Calculated properties

| crystal | case | functional | remark | r(F···H) of the scissile bond in the transition structure [angstrom] | modulus of the imaginary harmonic frequency of the transition structure on a rigid slab [cm⁻¹] | transition-state net Bader charge of the adsorbate [e] | E_ZPE(TS) − E_ZPE(IS) [eV] |
|---|---|---|---|---|---|---|---|
| reaction HF* → F* + H* on Si-terminated MnP-type RhSi(011) (axes b < a < c) precovered with 10.1 F per nm² | 1.58 nm² of surface per periodic cell | rev-vdW-DF2 | the layer has a lower arrangement that the search missed; the surface itself rearranges; counts from the reactant's rearranged layer; the top may be too high, as its layer is in a higher form than the reactant's; may include a further rebuilding of the surface | 1.17 | 689 | -0.30 | -0.16 |
| reaction HF* → F* + H* on Si-terminated ZrSi2(021) (axes c < a < b) | - | rev-vdW-DF2 | - | 1.12 | 433 | -0.35 | -0.08 |